{"formula": "WPt₃", "sg": "P3̄m1, #164", "xc": "DFT-PBEsol", "volume per atom [Å3/atom]": 15}
{"formula": "CaZn(CO₃)₂", "sg": "R3̄, #148", "xc": "DFT-r2SCAN", "volume per atom [Å3/atom]": 11}
{"formula": "W₂O₃(BO₃)₂", "sg": "R32, #155", "xc": "r2SCAN+D4", "ΔE_f [eV/atom]": -2.3}
{"formula": "Zr7Te6", "sg": "Immm", "xc": "r2SCAN+rVV10", "calculated bandgap energy [eV]": 0.0}